Simulation summary

Formula	Symmetry	Method	Calculated E_gap [eV]
CsCuTe4	P212121	HSE06	0.97
Ti3SbH2	P42/mmc	PBE	0.00
MgP2	P21/c	HSE06	1.65
TlHgO2Cl	C2/m	HSE06	1.04